hybrid DFT (HSE06) predicts that Ba_Cs in CsAgAu2Se2 [C2/m, #12] (sublattice concentration 1/6) has a calculated widest gap near the Fermi level of 2.225 eV and a calculated gap between filled and empty levels of 0.000 eV.
DFT (r2SCAN) gives an AgSn5(010) slab [Cmmm, #65] (14.7 Å thick film) a work function of 4.26 eV.
TM gives LaAg5 [P6/mmm, #191] a density of states within about 0.4 eV of the Fermi level of 0.627 states/eV per atom.
hybrid DFT (HSE06) gives neutral Va_Cs in cubic cesium cadmium chloride (pure-element reservoirs, 35-atom supercell) (remark: doubtful: it includes the strain energy of another functional's geometry) a formation energy of 6.29 eV.
HSEsol gives neutral Se_i in NaTi5Se8 [C2/m, #12] (28-atom supercell) a density of states within about 0.4 eV of the Fermi level of 0.374 states/eV per atom.
vdW-DF-C09 gives CoPd3Se6 [R-3, #148] a volume of 19.1 Å³ per atom.
DFT (r2SCAN) gives Ta substituting for Mo in Mo2GaC MAX phase [P63/mmc] (1 in 16) a substitution energy of -0.85 eV.
DFT-PBEsol gives TiNbMo2N4 [P-6m2, #187] a formation energy of -1.04 eV per atom.
DFT (r2SCAN) predicts that Cs4Li3AgTi2Te8 [C2] (remark: doubtful: it includes the strain energy of another functional's geometry) has a formation energy of -1.13 eV per atom.
DFT (r2SCAN) gives neutral Va_Pt in U2PtC2 [I4/mmm, #139] (pure-element reservoirs, 25-atom supercell) (remark: doubtful) a formation energy of 2.76 eV.
SCAN+rVV10 gives a Sc4FeAl3(110) slab [P4/mmm, #123] (9.1 Å thick film) (remark: doubtful: it includes the strain energy of another functional's geometry) a surface energy of 1.64 J/m².
hybrid DFT (HSE06) gives Si_I (site 2 of 4) in NaAuI4O12 [P1, #1] (sublattice concentration 1/8) a substitution energy of -4.92 eV.
PET-MAD-S 1.6+D3(BJ) (machine-learned potential) gives Bi2Sb4Se3Te6 [Cm, #8] a formation energy of -0.26 eV per atom.
hybrid DFT (HSE06) predicts that Si_Al (site 1 of 3) in GaAl3N2As2 [Pm, #6] (sublattice concentration 1/12) has a density of states within about 0.4 eV of the Fermi level of 0.082 states/eV per atom.
DFT (r2SCAN) predicts that a neutral Ge vacancy in TiRuFeGe [F-43m] (32-atom cell) (remark: doubtful) has a calculated gap between filled and empty levels of 0.000 eV.
hybrid DFT (HSE06) predicts that La3NPBi [P2_1/m, #11] (remark: doubtful: it includes the strain energy of another functional's geometry) has a formation energy of -1.46 eV per atom.